Simulation summary

1. CuScBaTe₃ [#11], (001) facet, 9.2 Å thick film: HISS+SOC (remark: doubtful: it includes the strain energy of another functional's geometry) γ_surf 0.3 J m⁻²
2. Sr₄S₃ [#166], (10-11) facet, 7.3 Å thick film: r²SCAN γ_surf 0.9 J m⁻²
3. Sn₂PbSe₂Te [#156], (11-20) facet, 4.3 Å thick film: GGA-PBEsol electron affinity 3.6 eV
4. Pd₂BaGe [#194]: GGA-PBEsol density of electronic states g(E) within roughly 0.4 eV on either side of the Fermi level 0.560 states/eV per atom
5. NiHg₂TeO₆ [#148], neutral vacancy on the Hg sublattice, supercell size: 40 atoms, reference: pure elements: r²SCAN (remark: not the ground state) energy of formation 3.2 eV
6. YLaO₂Te [#107], (100) facet, 8.0 Å thick film: HSE electron affinity 1.3 eV
7. Mg2Cd2S3Se [Cm], (010) surface, 4.1 Å film: r²SCAN γ_surf 0.4 J m⁻²
8. AlSc₄YN₆ [#12]: HSE (remark: doubtful: it includes the strain energy of another functional's geometry) formation energy per atom -1.8 eV per atom
9. Sn₂Pb₂Se₃Te [#47], neutral vacancy on the Te sublattice, supercell size: 32 atoms, reference: pure elements: HSE (remark: doubtful: it includes the strain energy of another functional's geometry) energy of formation 2.0 eV
10. Sc₆AsP₂Sb₃ [#12]: GGA-PBEsol polycrystalline longitudinal sound velocity 5.407 km/s, transverse sound velocity vt of the polycrystalline aggregate 3.024 km/s, ΘD (elastic) 361.3 K
11. Pd2AgSb, (110) film, about 9 Å thick (on the ordered crystal's own axes), with Li for the outermost Ag: GGA-PBEsol mean NN distance 2.686 angstrom, vertical distance between the top and bottom atoms 7.159 angstrom, nearest-neighbour separation between a substitutional atom and the host film 2.692 angstrom
12. SnZr₄C₂Se [#187]: GGA-PBEsol B0 149 GPa